model SiOCH: methylated a-SiO2, 2.8 Si-CH3 nm⁻², 1.4 OH nm⁻², reaction benzotriazole → C6H4N3* + H* (by N-H scission, opening one of the surface's Si-O bonds), surface cell area 1.45 nm²
functional: ωB97M-V//r2SCAN+rVV10
remark: r2SCAN+rVV10 missed its lab check on barriers; one patch of a glass that a learned potential made; the slab may have a lower form
reaction barrier from the adsorbed state: 1.97 eV
TS energy relative to separated reactants: 1.03 eV